Simulation summary

ordered Mg0.75Zn0.25S (Pmn2_1)
functional: DFT-r2SCAN
volume: 21.8 Å³/atom

I2Te2Th (C2/m)
functional: DFT-HSE06
calculated band gap: 1.24 eV

AgCd2AlSe4 (I-42m)
functional: r²SCAN's bands fitted to HSE06's (with spin-orbit coupling)
energy gap E_g of the band structure used, at the HSE06+SOC level: 1.80 eV

Ca3FeGe2O8 (Pmc2_1)
functional: HSE06, on the structure from r²SCAN+U, of the electrons alone, at long wavelengths
n_max − n_min: 0.054
index of refraction (n): 1.761